Calculated properties

Q: What does DFT (LDA) give for Pb4Sn3Se7 (R-3m) (R-3m order with 43% unlike pairs)?
A: The lattice parameter along the a axis is 4.228 angstrom, the unit-cell edge length c is 72.55 angstrom, the ρ_calc is 7.706 g cm⁻³ and the ⟨dNN⟩ is 2.976 angstrom.

Q: What does DFT-r2SCAN give for AuPdSn8 (C222, No. 21) (-1.5% biaxial strain in the (001) plane)?
A: The lattice parameter along the a axis is 6.402 angstrom, the unit-cell edge length b is 11.51 angstrom, the unit-cell edge length c is 6.604 angstrom, the ρ_calc is 8.550 g cm⁻³, the ⟨dNN⟩ is 2.805 angstrom and the shortest Pd–neighbor distance in the first coordination shell is 2.789 angstrom.

Q: What does DFT-PBE give for LiZrS2 (R3m)?
A: The lattice parameter along the a axis is 3.583 angstrom, the unit-cell edge length c is 19.71 angstrom, the ρ_calc is 3.689 g cm⁻³ and the ⟨dNN⟩ is 2.616 angstrom.

Task: estimate the DFT-PBE result for CeO3Sr (P3m1, No. 156) (-3% biaxial strain in the (0001) plane).
Answer: lattice parameter along the a axis 3.746 angstrom, unit-cell edge length c 6.272 angstrom, ρ_calc 6.008 g cm⁻³, ⟨dNN⟩ 2.296 angstrom, shortest Ce–neighbor distance in the first coordination shell 2.182 angstrom and longest Ce bond length in the first coordination shell 2.527 angstrom
Experimentally, unstrained CeO3Sr (perovskite, Pnma) has a density of 5.854 g/cm³ (from unit-cell volume).